triclinic Sr2Ga2Si2PN5 (P1, no. 1) | r²SCAN+SOC | atomic volume 14.2 Å^3/atom
orthorhombic ordered Ga0.5Al0.5As (Pmc21, no. 26) | HSE06 hybrid DFT (remark: doubtful: it includes the strain energy of another functional's geometry) | formation energy -0.54 eV atom⁻¹
trigonal WNbC (P-3m1, no. 164) | GGA-PBEsol | lowest optical-branch frequency at the BZ center (negative for an imaginary mode) 77.13 cm⁻¹ | basal-plane resistivity due to electron-phonon scattering at 300 K 14.93 μΩ cm | phonon-limited resistivity along the c axis at 300 K 13.45 μΩ cm | λ 0.374 | electronic mean free path at T = 300 K 8.092 nm
tetragonal ordered Mg0.2Zn0.8S0.2Se0.8 (I-4m2, no. 119), ε_[001] = -2%, uniaxial | vdW-DF3-opt2 | computed VBM–CBM gap 1.44 eV
orthorhombic ordered Hf0.5Ti0.5Se2 (Pmn21, no. 31) | GGA-PBEsol | formation energy -1.03 eV atom⁻¹
Sc3AsSe3Te3 (R3m) | r²SCAN+D3(BJ) | orientationally averaged effective hole mass (harmonic average) 0.512 m₀
tetragonal Mg4ZnGa (I422, no. 97) | GGA-PBEsol | bulk elastic modulus 48 GPa
V2GaC MAX phase, (0001) plane strained biaxially by +3% | optB86b-vdW | atomic volume 12.2 Å^3/atom
chalcopyrite CuGaSe2 (I-42d), +0.75% biaxial strain in the (110) plane | r2SCAN meta-GGA | elastic strain energy 1.009 meV atom⁻¹ | average in-plane normal stress (+ tensile, − compressive) 0.982 GPa
orthorhombic SiTe2 (Ibam, no. 72), (001) plane strained biaxially by +0.75% | r²SCAN+D3(BJ) | a 6.825 Å | unit-cell parameter b 9.626 Å | c-axis lattice parameter 6.434 Å | mass density 4.452 g cm⁻³ | mean distance to the closest neighbouring atom 2.522 Å | min. Si–1NN distance 2.522 Å; vs experiment: unstrained SiTe2 (phase not stated): density 4.39 g/cm³
orthorhombic ordered In0.5Al0.5P0.5As0.5 (Pmm2, no. 25), ε_[001] = -1.5%, uniaxial | rMS-RPBEl | elastic strain energy 1.332 meV atom⁻¹ | tension-positive uniaxial stress -0.987 GPa
orthorhombic ZrAgPdAu (Pmmm, no. 47) | MGGAC | density of states within about 0.2 eV of the Fermi energy 0.683 states/eV per atom | average Fermi velocity 4.441 10⁵ m/s
tetragonal NaCuC2 (P4/mmm, no. 123) | HSE06 hybrid DFT | lowest optical-branch frequency at the BZ center (negative for an imaginary mode) 98.46 cm⁻¹
orthorhombic K2TiRuO6 (Amm2, no. 38) | DFT-LDA (remark: doubtful: it includes the strain energy of another functional's geometry) | formation energy -2.10 eV atom⁻¹
Hf3TiCN3 (Pmmm) | GGA-PBEsol | bulk elastic modulus 272 GPa
monoclinic PtAg2Cu3 (P2/m, no. 10), lattice parameters set to NiAg2Cu3 values | GGA-PBEsol | density of states within about 0.2 eV of the Fermi energy 0.308 states/eV per atom
orthorhombic MgCdZnS3 (Imm2, no. 44) | r2SCAN meta-GGA | atomic volume 22.4 Å^3/atom
orthorhombic Sc3As2S (Immm, no. 71), (100) plane strained biaxially by -2% | HSE06 hybrid DFT | lowest optical-branch frequency at the BZ center (negative for an imaginary mode) 119.8 cm⁻¹
monoclinic ordered Ba2CuAs0.5P0.5 (P2/m, no. 10) | r2SCAN meta-GGA (remark: doubtful) | conduction-band effective mass 0.35 m₀
orthorhombic NiCuIn (Imma, no. 74) | r2SCAN meta-GGA | atomic volume 16.4 Å^3/atom
trigonal Cd3STe2 (P-3m1, no. 164) | MS-B86bl | formation energy -0.28 eV atom⁻¹
monoclinic ordered Zn0.5Cd0.5S0.25Te0.75 (C2, no. 5) | PBEsol+D3 | atomic volume 28.0 Å^3/atom
LaPt2Cu2 (P4/mmm) | MS2 | formation energy -0.53 eV atom⁻¹
rhombohedral RbScS2 (R-3m, no. 166) | HSE06 hybrid DFT | computed lowest direct band-gap energy E_dir 3.729 eV
hexagonal ordered Ba0.75Sr0.25GaSi (P-6m2, no. 187) | PET-OMAD-S (machine-learned potential) | bulk elastic modulus 50 GPa
tetragonal Mg2AuAlTe4 (I-42m, no. 121) | r²SCAN+D3(BJ) (remark: doubtful: it includes the strain energy of another functional's geometry) | formation energy -0.66 eV atom⁻¹
trigonal W3SSe5 (P3m1, no. 156), lattice parameters set to Zr3SSe5 values | rVV10 (remark: without LO-TO splitting) | maximum zone-center phonon frequency (no LO-TO splitting) 256 cm⁻¹
WRu2Ag (Cmcm) | GGA-PBEsol | θD from the mean sound velocity 343.6 K
Sc2CdO4 (R3m) | r²SCAN-L | formation energy -2.92 eV atom⁻¹
Cd3ZnSe4 (P-4m2) | GGA-PBEsol | θD from the mean sound velocity 200.1 K
trigonal Mg2PbS3 (P-3m1, no. 164), (0001) plane strained biaxially by -1% | r2SCAN meta-GGA | a 3.789 Å | c-axis lattice parameter 9.725 Å | mass density 4.834 g cm⁻³ | mean distance to the closest neighbouring atom 2.669 Å | min. S–1NN distance 2.610 Å | longest S–neighbour distance in the first coordination sphere 2.936 Å
Rh4Ni (Immm) | HSE06 hybrid DFT | formation energy 0.08 eV atom⁻¹